Calculated properties

According to r²SCAN, PuNi3-type Ni3Pr has a shear elastic modulus of 48.2 GPa, a modulus of elasticity of 129 GPa, a Poisson's ratio of 0.34, a mass density of 8.78 g/cm3, a bulk modulus of 130 GPa and an elastic anisotropy (universal index) of 0.14.
At the r²SCAN level, hexagonal Hf4AlC2Bi (space group No. 187) shows a Hf 5d orbital occupancy per atom of 3.0, a centroid of the occupied Hf 5d PDOS (EF = 0) of -3.10 eV, an Al 3p orbital occupancy per atom of 2.2, a centroid of the occupied Al 3p PDOS (EF = 0) of -2.33 eV, a C 2p orbital occupancy per atom of 3.3 and a centroid of the occupied C 2p PDOS (EF = 0) of -3.88 eV.
At the r²SCAN level, hexagonal Rh3Mn3ScP4 (space group No. 187) shows an elastic tensor component C11 of 251 GPa, an elastic tensor component C12 of 76.8 GPa, an elastic tensor component C13 of 90.4 GPa, an elastic tensor component C33 of 241 GPa and an elastic tensor component C44 of 84.6 GPa.
At the r²SCAN+U level, K2NiZr2F12·6H2O (space group P21/c) shows a magnetization of 0.061 T.